Calculated properties

Within PET-MAD-S 1.6 (machine-learned potential), orthorhombic Sn4Au4La3 [Immm] is found to have a V/N of 25 Å³ per atom. C_W^{0} (site 2 of 2) in trigonal WSiC2 [P3m1] (32-site supercell, all Δμ = 0 relative to the elemental phases) was studied in vdW-DF-cx (remark: doubtful: it includes the strain energy of another functional's geometry), where its formation enthalpy equals 1.7 eV. V_B^{0} (site 2 of 2) in hexagonal Mo2TaB6 [P6/mmm] (36-site supercell, all Δμ = 0 relative to the elemental phases) was studied in GGA-PBEsol (remark: doubtful), where its formation enthalpy equals -0.3 eV. Within PW91, the (0 1 0) facet of monoclinic BaPSe3 [P21/c] (film 4.1 angstroms in thickness) (remark: doubtful: it includes the strain energy of another functional's geometry) is found to have a specific surface energy of 0.4 J/m^2. P_S in O3-type sodium chromium disulfide (with 12.5% phosphorus) was studied in r²SCAN, where its a-axis length equals 3.605 Å, its c lattice constant equals 19.09 Å, its mean dopant–neighbour distance over the 3 closest atoms equals 2.362 Å and its volume change per atom equals 0.714 %. Within GGA-PBEsol, the (1 1 0) facet of orthorhombic CoFeB [Fmmm] (film 7.1 angstroms in thickness) is found to have a mean nearest-neighbor separation of 2.023 Å, a distance between the top and bottom atomic planes of the slab of 6.366 Å and a minimum atomic pair distance r_min of 1.930 Å. Within GGA-PBEsol, the (0001) surface of ScCd3 [P63/mmc] (9.6 Å film) is found to have a work function Φ of 4.0 eV. Within GGA-PBE, the (110) surface of B2 RuTi [Pm-3m] (12.9 Å film) is found to have an average DOS within approximately ±0.2 eV of the Fermi level of 0.611 states/eV per atom. V_Hf^{0} in trigonal SnHfS4 [P-3m1] (24 atoms per supercell) was studied in PBE+D3(BJ), where its average outward displacement of the defect's nearest neighbors equals -0.082 Å and its maximum displacement of a host atom from its unrelaxed position equals 0.779 Å. The (11-20) facet of hexagonal AuPd [P-6m2] (film 4.2 angstroms in thickness) was studied in GGA-PBEsol, where its mean nearest-neighbor separation equals 2.671 Å, its distance between the top and bottom atomic planes of the slab equals 2.750 Å and its minimum atomic pair distance r_min equals 2.558 Å. V_O^{0} (next to 1 Ge, 1 Hf and 1 Sn) in orthorhombic ordered HfSn0.5Ge0.5O4 [Immm] (36-site supercell, all Δμ = 0 relative to the elemental phases) was studied in r²SCAN, where its formation enthalpy equals 4.7 eV. Within HSE06@PBE, the (1 1 0) facet of thortveitite-type yttrium disilicate (film 16.3 angstroms in thickness) is found to have a calculated lowest direct band-gap energy E_dir of 5.894 eV.